Calculated properties

Crystal; Case; Functional; Remark; Result
amorphous form of InGaZnO4; "Zn atom (bonded to 4 O; to 5 O without the defect; 2.27 Å from the defect) at an O vacancy (charge 0; the missing O was bonded to 1 In and 2 Zn; nearest metals Zn at 1.9 Å, In at 1.9 Å, Zn at 2.3 Å, Ga at 2.8 Å and Ga at 3.0 Å)"; DFT (r2SCAN); "such values missed their lab check; a learned potential made the glass"; "⁶⁷Zn quadrupole coupling constant (C_Q) -15.0 MHz; quadrupole asymmetry parameter η 0.68"
amorphous InZnO_x (In/Zn = 1/3); "Zn atom (bonded to 4 O; 2.77 Å from the defect) at interstitial H (charge -1; as H on metal; nearest metals Zn at 1.7 Å, Zn at 1.7 Å, Zn at 2.5 Å, Zn at 2.7 Å and Zn at 2.8 Å)"; LAK on r2SCAN geometries; "such values missed their lab check; a learned potential made the glass; usually not the lowest form at this charge"; ⁶⁷Zn quadrupole coupling constant (C_Q) 31.0 MHz